Simulation summary

- the aqueous equilibrium [NbO(OH)3(H2O)2] + H2O2 ⇌ [NbO(O2)(OH)(H2O)3] + H2O, ligand, in any protonation state: peroxide: PBE0-D3(BJ)/SMD//B3LYP-D4 with 12 explicit outer waters (remark: not checked against measurements, and ωB97M-V/SMD's mean absolute error on binding constants is 1.8 log units) common logarithm of the reaction equilibrium constant at 25 °C 7.6
- (2,4-dimethylpentadienyl)(ethylcyclopentadienyl)ruthenium adsorbed on bare Mo(110), molecular adsorbate, areal density 0.89 nm⁻²: vdW-DF2 (remark: the same calculation in r2SCAN+rVV10 missed its lab check; partly dissociated, with a bond stretched by over 18%) E_ads (negative for stable adsorption) -0.85 eV